Q: What does PBEsol on r2SCAN+rVV10 geometries give for a rutile TiO$_{2}$ supercell (8 formula units) containing 2 oxygen vacancies and 4 Ga substituting for Ti (stress-free P1 cell, most stable atomic arrangement found, axes from the ideal rutile unit cell (a ≤ b)) (remark: this method missed its lab check; the rutile cell is probably only metastable)?
A: The optical dielectric constant along the a axis is 5.10, the relative permittivity at optical frequencies for E ∥ b is 5.17 and the high-frequency dielectric constant along c is 5.78.

Task: estimate the DFT-PBEsol result for rutile-type TiO$_{2}$ with 2 substitutional Sc on the Ti sublattice and 1 vacancy on the O sublattice per 8-formula-unit cell (film orientation: (101), in-plane lattice: clamped to SnO$_{2}$, space group: P1, configuration: lowest in energy found, axes: ideal rutile cell) (remark: the same calculation in PBEsol on the r2SCAN+rVV10 structure missed its lab check).
Answer: optical dielectric constant along the a axis 5.56, relative permittivity at optical frequencies for E ∥ b 5.58 and high-frequency dielectric constant along c 6.38

Task: estimate the DFT (LDA) result for anatase TiO$_{2}$ co-doped with 1 Sr substituting for Ti and 2 interstitial H per 8 formula units (minimum-energy configuration among those examined, symmetry P2, at zero applied stress, ideal anatase axes ordered a ≤ b) (remark: the same calculation in PBEsol on the r2SCAN+rVV10 structure missed its lab check).
Answer: optical dielectric constant along the a axis 5.92, relative permittivity at optical frequencies for E ∥ b 5.92 and high-frequency dielectric constant along c 5.39

Q: What does DFT-PBEsol give for SrCeO$_{3}$ crystallized in a perovskite lattice (space group Pnma, zero stress, pseudocubic axes with a ≤ b ≤ c) (remark: the same calculation in PBEsol on the r2SCAN+rVV10 structure missed its lab check)?
A: The optical dielectric constant along the a axis is 5.19, the relative permittivity at optical frequencies for E ∥ b is 5.29 and the high-frequency dielectric constant along c is 5.29.

Q: What does DFT (LDA) give for TiO$_{2}$ in the anatase structure (C2/c film, (112) orientation, biaxial strain of -3%, a ≤ b along the ideal anatase axes) (remark: the same calculation in PBEsol on the r2SCAN+rVV10 structure missed its lab check)?
A: The optical dielectric constant along the a axis is 6.92, the relative permittivity at optical frequencies for E ∥ b is 6.92 and the high-frequency dielectric constant along c is 6.29.

Q: What does DFT-PBEsol give for a (001)-oriented TiO$_{2}$/SnO$_{2}$ superlattice in the rutile structure (period of 3 + 3 cation planes, relaxed to zero stress, Amm2 symmetry, axes referred to ideal rutile with a ≤ b) (remark: the same calculation in PBEsol on the r2SCAN+rVV10 structure missed its lab check)?
A: The optical dielectric constant along the a axis is 5.51, the relative permittivity at optical frequencies for E ∥ b is 5.51 and the high-frequency dielectric constant along c is 6.22.

Q: What does DFT (LDA) give for anatase TiO2 with 2 Al for Ti and 1 O vacancy in 8 formula units (lowest arrangement found, (001) film at +2% biaxial strain, space group P-1, the ideal anatase cell's axes a ≤ b) (remark: the same calculation in PBEsol on the r2SCAN+rVV10 structure missed its lab check)?
A: The optical dielectric constant along the a axis is 5.41, the relative permittivity at optical frequencies for E ∥ b is 5.44 and the high-frequency dielectric constant along c is 5.51.

Q: What does DFT (LDA) give for perovskite CaTiO$_{3}$ with 2 La substituting for Ca and 1 Ca vacancy per 8 formula units (lowest arrangement found, stress-free, space group Pmm2, pseudocubic axes a ≤ b ≤ c) (remark: the same calculation in PBEsol on the r2SCAN+rVV10 structure missed its lab check)?
A: The optical dielectric constant along the a axis is 6.03, the relative permittivity at optical frequencies for E ∥ b is 6.29 and the high-frequency dielectric constant along c is 5.92.

Q: What does PBEsol on r2SCAN+rVV10 geometries give for LaScO$_{3}$ crystallized in a perovskite lattice ((111) epitaxial film at a biaxial misfit strain of -2%, P21/c phase, pseudocubic axes chosen so that a ≤ b ≤ c) (remark: this method missed its lab check)?
A: The optical dielectric constant along the a axis is 5.01, the relative permittivity at optical frequencies for E ∥ b is 5.14 and the high-frequency dielectric constant along c is 5.14.

Task: estimate the PBEsol on r2SCAN+rVV10 geometries result for perovskite-phase SrTiO$_{3}$ with Hf occupying 1 of the Ti sites in 4 formula units ((001) film coherently strained to SrVO$_{3}$, space group P4, pseudocubic axes with a ≤ b) (remark: this method missed its lab check; for one orientation of the dopants).
Answer: optical dielectric constant along the a axis 5.68, relative permittivity at optical frequencies for E ∥ b 5.68 and high-frequency dielectric constant along c 5.29

Task: estimate the DFT (LDA) result for a periodic (111) heterostructure of alternating SrTiO$_{3}$ and SrHfO$_{3}$ perovskite layers (layers 1 and 1 cation planes thick, unstressed P21/c cell, pseudo-cubic axes ordered a ≤ b ≤ c) (remark: the same calculation in PBEsol on the r2SCAN+rVV10 structure missed its lab check).
Answer: optical dielectric constant along the a axis 5.24, relative permittivity at optical frequencies for E ∥ b 5.27 and high-frequency dielectric constant along c 5.27

Q: What does DFT-PBEsol give for rutile-type TiO$_{2}$ with 2 substitutional Sc on the Ti sublattice and 1 vacancy on the O sublattice per 8-formula-unit cell (most stable structure found, monoclinic Cm, (110) film epitaxially constrained to MoO$_{2}$, axes referred to ideal rutile with a ≤ b) (remark: the same calculation in PBEsol on the r2SCAN+rVV10 structure missed its lab check; for one orientation of the dopants)?
A: The optical dielectric constant along the a axis is 5.07, the relative permittivity at optical frequencies for E ∥ b is 5.02 and the high-frequency dielectric constant along c is 5.90.